Crystal & Space group & System & Method & Result \\
\hline
Pd1 Sc1 Y1 (0 0 1) & Pnma, orthorhombic & 16.6 Å film & hybrid DFT (HSE06) & density of states within about 0.2 eV of the Fermi level 0.915 states/eV per atom \\
Ba1 In1 Zn1 & C2/m, monoclinic & - & DFT (PBEsol) & density of states within about 0.2 eV of the Fermi level 0.773 states/eV per atom; shear modulus (Hill average) 16.65 GPa; Young's modulus (Hill average) 42.45 GPa; Poisson's ratio (Hill average) 0.275; longitudinal speed of sound in a polycrystal 2.904 km/s; transverse speed of sound in a polycrystal 1.618 km/s \\
Al1 Ti2 (10-10) & P-62m, hexagonal & 13.0 Å film & SG4 & density of states within about 0.2 eV of the Fermi level 0.816 states/eV per atom \\
Ba3 La1 O4 (1 0 0) & I4/mmm, tetragonal & 8.0 Å film & DFT (r2SCAN) & density of states within about 0.2 eV of the Fermi level 0.438 states/eV per atom \\
corundum-type vanadium sesquioxide (11-20) & R-3c, rhombohedral & 4.8 Å film & r2SCAN+D3(BJ)-ATM & density of states within about 0.2 eV of the Fermi level 0.256 states/eV per atom; spin polarisation near the Fermi level 100 %; largest spin moment on one atom 1.910 μB \\
LaIrGeN & - & (100) film, about 10 Å thick (on the ordered crystal's own axes), with Co for the outermost Ir & DFT (PBEsol) & density of states within about 0.2 eV of the Fermi level 0.503 states/eV per atom; spin polarisation near the Fermi level -19.01 %; largest spin moment on one atom 0.688 μB \\
Cu4 Hf3 Si2 & P-62m, hexagonal & - & hybrid DFT (HSE06) & density of states within about 0.2 eV of the Fermi level 0.259 states/eV per atom \\
Te & Pm-3m & (110) surface, 8.9 Å film & WC & density of states within about 0.2 eV of the Fermi level 0.759 states/eV per atom \\